Calculated properties

- orthorhombic La3CaO4Se3 [#38]: DFT (r2SCAN) calcium 3d density of states at the Fermi energy per eV per calcium atom 0.013, lanthanum 5d density of states at the Fermi energy per eV per lanthanum atom 0.017, lanthanum 4f density of states at the Fermi energy per eV per lanthanum atom 0.009, oxygen 2p density of states at the Fermi energy per eV per oxygen atom 0.013, selenium 4p density of states at the Fermi energy per eV per selenium atom 0.43
- triclinic C10H10O4S2 [#2]: r2SCAN+rVV10 formation energy from the elements -0.4 eV atom⁻¹